{"formula": "trigonal Ag2LaSrSb2", "sg": "P-3m1", "xc": "DFT-PBEsol", "bulk modulus B [GPa]": 57}
{"formula": "W2CoRu5", "sg": "I4/mmm", "xc": "PET-OMat-S (machine-learned potential)", "bulk modulus B [GPa]": 289}
{"formula": "triclinic PbAuAsO4", "sg": "P-1", "xc": "MACE-MPA-0 (machine-learned potential)", "remark": "doubtful: it relaxed to a cell whose proportions differ from the given one's by over 8%", "bulk modulus B [GPa]": 26}
{"formula": "TaRhRu", "sg": "P63/mmc", "xc": "hybrid DFT (HSE06)", "bulk modulus B [GPa]": 281}
{"formula": "cubic VTa3C4", "sg": "Pm-3m", "xc": "BEEF-vdW", "bulk modulus B [GPa]": 314}
{"formula": "cubic HgBaKSb", "sg": "F-43m", "xc": "PET-MAD-S 1.6+D3(BJ) (machine-learned potential)", "bulk modulus B [GPa]": 24}
{"formula": "trigonal Pb2SiGe3", "sg": "P3m1", "xc": "PET-OMat-S (machine-learned potential)", "bulk modulus B [GPa]": 43}
{"formula": "monoclinic K3Cs3Br2ClI3", "sg": "Cm", "xc": "PET-OMAD-S (machine-learned potential)", "bulk modulus B [GPa]": 12}